NbWSSe3 (space group P3m1) | GFN1-xTB (tight binding) (remark: doubtful: it relaxed to a cell whose proportions differ from the given one's by over 8%) | density of states within about 0.4 eV of the Fermi level 0.552 states/eV per atom
ordered Mg₀.₂₅Zn₀.₇₅O (space group R3m), (11-20) slab, 6.4 Å slab | SevenNet-l3i5 (machine-learned potential) | surface energy 0.98 J/m²
C54 TiGe₂ (space group Fddd), (001) slab, 4.4 Å slab | DFT (PBE) | surface energy 1.30 J/m²
Sr₂Bi (space group I4/mmm), (100) slab, 5.0 Å slab | PBE+D3 (remark: doubtful: it includes the strain energy of another functional's geometry) | surface energy 0.50 J/m²
β-Sn-type InSb, (100) slab, 14.5 Å slab | DFT (PBE) | work function 4.13 eV [measured: InSb (zinc blende, F-43m): work function 4.77 eV]
ordered In₀.₅Al₀.₅N (space group P3m1), magnesium dopant on an aluminum site, on 1 of 9 sublattice sites | DFT (LDA) (remark: doubtful: it includes the strain energy of another functional's geometry) | substitution energy 2.30 eV
GeCrTe₃, ultrathin sheet | PBE+U | electron affinity 4.31 eV
ZrTi3VN5 (space group I4mm) | DFT (r2SCAN) | density of states within about 0.2 eV of the Fermi level 0.431 states/eV per atom | spin polarisation near the Fermi level 9.00 % | largest spin moment on one atom 1.383 μB
ordered Mg₀.₂₅Cd₀.₅Zn₀.₂₅S (space group Cm), (010) slab, 8.0 Å slab | DFT (PBEsol) | mean distance to the nearest neighbour 2.364 Å | distance between the film's outermost nuclei 6.735 Å | shortest distance between two atoms 2.244 Å
KRbSn2O3 (space group R-3m) | MACE-MPA-0 (machine-learned potential) | elastic constant C44 9.77 GPa | highest zone-centre vibration of the computed cell 590.4 cm⁻¹ | Poisson's ratio (Hill average) 0.195 | longitudinal speed of sound in a polycrystal 3.269 km/s | transverse speed of sound in a polycrystal 2.012 km/s | elastic Debye temperature 227.5 K
perovskite KNiF₃, bismuth dopant on a nickel site, on 1 of 6 sublattice sites | DFT (PBEsol) | mean distance from the doped site to its 6 nearest neighbours 2.248 Å | change in volume per atom 8.948 %
CuBr₂ (space group C2/m), aluminum dopant on a copper site, 25% Al-doped, under -0.8% (001) epitaxial strain | PBE+D3(BJ) (remark: doubtful: the average over energy may be far from the value at the Fermi level itself, and can even change the other way) | density of states within about 0.4 eV of the Fermi level 0.523 states/eV per atom
Se (space group C2) | r2SCAN+D3(BJ) | lattice constant a 7.488 Å | lattice constant b 4.327 Å | lattice constant c 5.021 Å | density 4.835 g/cm³ | mean distance to the nearest neighbour 2.383 Å | mean distance from Se to its 2 nearest neighbours 2.383 Å [measured: Se (hexagonal chains, P3121): density 4.81 g/cm³ (298 K)]
AlInO3 (space group R3c) | DFT (LDA) | bulk modulus 194 GPa
R8 Si, substitutional arsenic atom (site 2 of 2), on 1 of 32 sublattice sites | DFT (r2SCAN) (remark: doubtful) | substitution energy 0.52 eV
HgS (space group P6₃mc), (10-10) slab, 10.8 Å slab | DFT (PBEsol) (remark: doubtful: the gap is so narrow that the bands may be crossed or inverted) | computed band gap 0.02 eV [measured: bulk HgS (P3121): band gap 2.1 eV (red form)]
Cd₆SSe₅ (space group P3m1), neutral sulfur antisite on the selenium site (site 4 of 5), supercell size: 36 atoms | DFT (PBE) | mean outward shift of the defect site's first shell of neighbours -0.088 Å | largest shift of a host atom 0.097 Å
body-centered cubic Nb, (110) slab, 7.0 Å slab | DFT (PBE) | mean distance to the nearest neighbour 2.808 Å | distance between the film's outermost nuclei 4.542 Å | shortest distance between two atoms 2.808 Å
ordered TiGa₀.₅Al₀.₅ (space group Pmmm), (110) slab, 9.3 Å slab | RPBE (remark: doubtful: it includes the strain energy of another functional's geometry) | surface energy 1.47 J/m²
β-Ga₂O₃, (001) slab, 11.3 Å slab | HSE06@PBE | electron affinity 5.32 eV [measured: Ga2O3 (C2/m): electron affinity 4 eV (approximate)]
Zr₃O (space group P6₃22), neutral oxygen monovacancy, Zr-rich limit, 24-atom supercell | DFT (PBEsol) | defect formation energy 0.09 eV
TaGa₃, (100) slab, ~10 Å thick, outermost Ga replaced by Cd | DFT (PBEsol) | mean distance to the nearest neighbour 2.730 Å | height between the outermost atoms 8.617 Å | distance from a replaced site to the nearest atom of the rest of the film 2.905 Å
ordered In₀.₅GaAl₀.₅O₃ (space group R3) | DFT (PBE) | lattice constant a 5.132 Å | lattice constant c 13.82 Å
NbW (space group Cmme), (110) surface, 9.2 Å film | DFT (PBE) | density of states within about 0.2 eV of the Fermi level 0.981 states/eV per atom